Computed values

Crystal & Symmetry & Method & Average volume per atom [A^3/atom] \\
\hline
V3FeNi2Si3 & Amm2 & r2SCAN & 12.2 \\
TaSiN$_{3}$ & Pc & r2SCAN & 11.7 \\
CuFeHf2O6 & P-1 & r2SCAN+U & 12.2 \\
CrGaMnCoN$_{4}$ & P3m1 & r2SCAN & 9.8 \\
SnMn$_{2}$Ge & Pmmn & r2SCAN & 18.3 \\
GaSnSbSe5 & P21/m & r2SCAN+rVV10 & 28.4 \\
Cu$_{2}$Ba$_{3}$O$_{5}$ & Immm & r2SCAN & 16.2 \\
WIn$_{4}$O$_{5}$ & P2/c & r2SCAN & 16.1 \\